First-principles data

TaSi4C5 (space group P3m1); DFT-PBEsol; electronic density of states near the Fermi level (within about 0.4 eV) 0.218 states/eV per atom
BaPbBiSbS6 (space group Cm); vdW-DF-cx; electronic density of states near the Fermi level (within about 0.4 eV) 0.292 states/eV per atom
ordered Sn0.25Ge0.75 (space group Fmm2), point defect As_Sn, 1 in 8; DFT-PBEsol (remark: doubtful); electronic density of states near the Fermi level (within about 0.4 eV) 0.159 states/eV per atom
TaWMo3P5 (space group P3m1), point defect Mo_P^× (site 4 of 5), 30-atom cell; DFT (LDA); electronic density of states near the Fermi level (within about 0.4 eV) 0.412 states/eV per atom
ThRu2 (space group I41/amd), point defect v_Ru^×, under +1% of biaxial strain in the (001) plane, 24-atom cell; DFT-PBEsol; electronic density of states near the Fermi level (within about 0.4 eV) 1.120 states/eV per atom
β-MoGe2 (space group I4/mmm), point defect C_i^×, 27-atom cell; DFT-PBEsol; electronic density of states near the Fermi level (within about 0.4 eV) 0.274 states/eV per atom
rhombohedral Sb (space group R-3m), under -1% of biaxial strain in the (0001) plane; SCAN (remark: doubtful); electronic density of states near the Fermi level (within about 0.4 eV) 0.215 states/eV per atom
Hf2WTi2C5 (space group R3m), point defect B_C (site 1 of 5), 20% B; revPBE; electronic density of states near the Fermi level (within about 0.4 eV) 0.313 states/eV per atom
Hf3TiC4 (space group Cmmm), Nb substituting for Hf (site 2 of 2), 16.7% Nb; revTPSS; electronic density of states near the Fermi level (within about 0.4 eV) 0.184 states/eV per atom
B19GeAl4Sb24 (space group P3m1); DFT (r2SCAN); electronic density of states near the Fermi level (within about 0.4 eV) 0.126 states/eV per atom
W2MoN3 (space group Cm); DFT-PBE; electronic density of states near the Fermi level (within about 0.4 eV) 0.541 states/eV per atom
TiVO4 (space group P-421m), neutral vanadium-on-Ti antisite defect, 24-atom cell; DFT (r2SCAN); electronic density of states near the Fermi level (within about 0.4 eV) 0.318 states/eV per atom; spin polarization near the Fermi level 99.31 %; net spin magnetisation per cell 5 μ_B; largest on-site spin moment 1.176 μ_B
Y2Tl5In (space group I4/mmm); DFT (r2SCAN); electronic density of states near the Fermi level (within about 0.4 eV) 0.464 states/eV per atom
CoCuBC (space group Amm2); DFT-PBEsol; electronic density of states near the Fermi level (within about 0.4 eV) 0.550 states/eV per atom
orthorhombic W2C; DFT-PBEsol; electronic density of states near the Fermi level (within about 0.4 eV) 0.470 states/eV per atom
CoPtNi2Si4 (space group P21/m), point defect Zn_Si (next to 2 Co, 3 Ni, 1 Pt and 2 Si), 12.5% Zn; DFT-PBE; electronic density of states near the Fermi level (within about 0.4 eV) 0.325 states/eV per atom
W2MoReS8 (space group Pmm2), point defect Mo_i^×, 24-atom cell; optB88-vdW; electronic density of states near the Fermi level (within about 0.4 eV) 0.315 states/eV per atom
Re2Ni4GaAl (space group C2/m); DFT-PBEsol; electronic density of states near the Fermi level (within about 0.4 eV) 1.070 states/eV per atom
TiMoS4 (space group R3m); DFT (r2SCAN); electronic density of states near the Fermi level (within about 0.4 eV) 0.274 states/eV per atom
NbW2CN2 (space group Cm); LAK; electronic density of states near the Fermi level (within about 0.4 eV) 0.260 states/eV per atom
LiAl (space group I41/amd), Au substituting for Li, under -0.75% of biaxial strain in the (001) plane, 1 in 16; rev-vdW-DF2; electronic density of states near the Fermi level (within about 0.4 eV) 0.171 states/eV per atom
HfNiSi2 (space group Pmn21), Pd substituting for Ni, 25% Pd; DFT-PBE; electronic density of states near the Fermi level (within about 0.4 eV) 0.310 states/eV per atom
AuCu3 (space group P-6m2), Pt substituting for Au, 25% Pt; PW91 (remark: doubtful); electronic density of states near the Fermi level (within about 0.4 eV) 0.330 states/eV per atom
Ni3Zn2Al (space group P4/mmm); DFT-PBE; electronic density of states near the Fermi level (within about 0.4 eV) 0.463 states/eV per atom